Simulation summary

Q: What does DFT (PBE) give for rutile germanium oxide (P42/mnm) (+0.5% biaxial strain in the (001) plane)?
A: The energy relative to the unstrained cell is 0.406 meV/atom and the mean in-plane stress, positive in tension is 1.597 GPa.

Task: estimate the optB88-vdW result for Ge2Sb2Se5 (Cm) (-0.8% biaxial strain in the (010) plane).
Answer: energy relative to the unstrained cell 0.852 meV/atom and mean in-plane stress, positive in tension -0.637 GPa

Task: estimate the DFT (LDA) result for a sheet of SnSb2Te4 (+1.6% biaxial strain in its plane).
Answer: energy relative to the unstrained cell 4.001 meV/atom and mean in-plane stress, positive in tension 1.701 N/m

Q: What does MACE-MPA-0 (machine-learned potential) give for SnGe3Si2N8 (Pm) (+3% shear strain between [001] and [010])?
A: The energy relative to the unstrained cell is 1.842 meV/atom and the shear stress is 1.547 GPa.

Task: estimate the DFT (PBE) result for PdNiSi2 (Pmn21) (+2% biaxial strain in the (010) plane) (remark: doubtful: it includes the strain energy of another functional's geometry).
Answer: energy relative to the unstrained cell -7.243 meV/atom

Q: What does MACE-MPA-0 (machine-learned potential) give for Ca2Mg2OF6 (Pmmn) (+2% biaxial strain in the (001) plane)?
A: The energy relative to the unstrained cell is 4.423 meV/atom and the mean in-plane stress, positive in tension is 2.620 GPa.

Q: What does DFT (PBEsol) give for Hf3Zr3N4O6 (Cm) (+0.75% shear strain between [001] and [100])?
A: The energy relative to the unstrained cell is 0.211 meV/atom and the shear stress is 0.640 GPa.

Q: What does rigid-ion Morse (force field) give for lithium orthotitanate (Li4TiO4) (Cmcm) (+2.25% shear strain between [001] and [010])?
A: The energy relative to the unstrained cell is 0.665 meV/atom and the shear stress is 0.934 GPa.